Simulation summary

According to LDA, Li₂CdSiSe₂STe (space group Cm) (remark: doubtful: it includes the strain energy of another functional's geometry) has a heat of formation of -0.8 eV/atom.

According to TM, Sb4Al3PAs6 (space group R3m) has a heat of formation of 0.0 eV/atom.